First-principles data

Q: What does PBEsol give for CsPb₂Cl₅ (cesium lead chloride) [Immm]?
A: The formation energy from the elements is -1.43 eV/atom.

Task: estimate the optB86b-vdW result for a neutral V vacancy (site 2 of 2) in Ta3NbV2C6 [P4mm] (48-atom cell, from the pure elements) (remark: doubtful: it includes the strain energy of another functional's geometry).
Answer: E_form 4.24 eV

Task: estimate the TASK result for the (110) surface plane of La₄YGa₅ intermetallic [P4/mmm] (10.3 Å film).
Answer: calculated VBM–CBM gap 0.00 eV

Task: estimate the PET-OMat-S+D3(BJ) (machine-learned potential) result for Cd_Hg in AgHg₂TlS₄ (silver mercury thallium sulfide) [I4̄2m] (1 in 8).
Answer: ΔE_sub -0.94 eV

Task: estimate the PET-MAD-S 1.6 (machine-learned potential) result for Ag₄Zn₃ intermetallic [P6/mmm].
Answer: C44 6.39 GPa and Poisson's ratio (Hill) 0.381

Task: estimate the HSE06 result for the (110) surface plane of RbBaHgBi intermetallic [F4̄3m] (11.9 Å film).
Answer: nearest-neighbor distance averaged over all atoms 3.576 angstrom, slab thickness between the outermost nuclei 10.26 angstrom and shortest interatomic contact 3.414 angstrom

Q: What does r2SCAN give for Ag_Ru (site 3 of 5) in Ru₃Rh intermetallic [P6̄m2] (2.78% Ag)?
A: The density of electronic states g(E) within roughly 0.4 eV on either side of the Fermi level is 0.938 states/eV per atom.

Task: estimate the MACE-MPA-0 (machine-learned potential) result for V_In× (site 3 of 6) in In₆AlP₂As₅ [Cm] (42-atom cell, from the pure elements).
Answer: E_form 2.43 eV

Task: estimate the r2SCAN result for V_Sc× (12-fold site) in Sc₆PtTe₂ (scandium platinum telluride) [P31m] (27-atom cell, from the pure elements).
Answer: E_form 1.62 eV

Q: What does mTASK give for the (0001) surface plane of Mg₂PtSn intermetallic [P6₃/mmc] (8.4 Å film) (remark: doubtful)?
A: The density of electronic states g(E) within roughly 0.2 eV on either side of the Fermi level is 0.273 states/eV per atom.

Q: What does rMS-RPBEl give for the (10-10) surface of La6AlSb2 [P-62m] (14.7 Å film) (remark: doubtful: it includes the strain energy of another functional's geometry)?
A: The surface energy σ is 0.72 J/m².

Task: estimate the r2SCAN result for the (100) surface plane of MoPd₂ intermetallic [Cmcm] (8.2 Å film).
Answer: calculated VBM–CBM gap 0.00 eV

Task: estimate the r2SCAN result for the (101̄0) surface plane of Ti₂ZnN MAX phase (7.8 Å film).
Answer: surface energy σ 2.33 J/m²

Q: What does PBEsol give for Cl_Se (site 2 of 6) in a sheet of ScBi₂SbSe₆ (1 in 24) (remark: doubtful)?
A: The work function Φ is 4.61 eV.

Q: What does r2SCAN give for the (112̄0) surface plane of BaZrNb₂O₈ (barium zirconium niobium oxide) [P3̄m1] (8.8 Å film)?
A: The work function Φ is 5.17 eV.

Task: estimate the revTPSS result for Teᵢ× in ordered Sn₀.₂₅Ge₀.₇₅Se₀.₈₇₅Te₀.₁₂₅ [Pm] (32-atom cell).
Answer: calculated maximum bandgap in the neighbourhood of the Fermi energy 0.503 eV and calculated highest occupied to lowest unoccupied eigenvalue gap 0.503 eV